Crystal & Space group & Theory & Result \\
\hline
tetragonal BaCaF$_{4}$ & I4$_{1}$/amd & r²SCAN & electron effective mass for density of states calculations 0.54 m_e; CB effective density of states at room temperature 1e+19 cm^-3; CB1–CB2 separation 0.39 eV; effective mass of holes 4.2 m_e; m*$_{DOS}$,h 11 m_e; effective density of states for holes at room temperature 9.6e+20 cm^-3 \\
orthorhombic Na$_{8}$Sb$_{2}$Po & Immm & r2SCAN+rVV10 & shortest Na–Na bond length 3.12 Å; d$_{NN}$(Na–Sb) 3.15 Å; d$_{NN}$(Na–Po) 3.20 Å \\
tetragonal SrCuS$_{2}$ & P4/nmm & r²SCAN & volume-normalized absorption cross section of a small nanosphere in water (400–700 nm) 11 μm²/μm³; volume-normalized absorption cross section of a small nanosphere in water (700–1350 nm) 19 μm²/μm³ \\
orthorhombic Nb$_{2}$Zn$_{3}$Ga$_{3}$ & Pmmm & r²SCAN & calculated band gap E$_{g}$ 0.0 eV \\
monoclinic Li$_{2}$TcGaH$_{6}$ & Cm & r²SCAN & splitting of the top two valence bands 0.04 eV \\
rhombohedral GdNiO$_{3}$ & R$\bar{3}$c & r2SCAN+U & unscreened plasma frequency 2.78 eV; √⟨v_F²⟩ 5.30 ×10⁵ m/s; product of resistivity and mean free path 35.4 ×10⁻¹⁶ Ω m²; minimum plasma energy ħω_p 2.73 eV; largest intraband plasma frequency 2.88 eV; ρ$_{0λ}$ along the best axis 35.0 ×10⁻¹⁶ Ω m² \\
orthorhombic BaSrBiNbO$_{6}$ & P222 & r²SCAN & average Bader volume of Ba 23.4 Å³; average Bader volume of Sr 17.2 Å³; average Bader volume of Bi 17.1 Å³; average Bader volume of Nb 8.9 Å³; average Bader volume of O 14.5 Å³ \\
tetragonal LaBiO$_{2}$Br$_{2}$ & P4mm & r2SCAN+rVV10 shifted to the HSE06 gap & E$_{onset}$ (direct absorption, α = 1/μm) 3.50 eV; calculated optical absorption onset relative to E$_{g}$ 0.49 eV; E$_{onset}$ (direct absorption, α = 10/μm) 4.52 eV; α at 589 nm (direct transitions only) 0.00 per μm; ideal solar cell efficiency η (thickness L = 0.5 μm, direct absorption) 1.2 % \\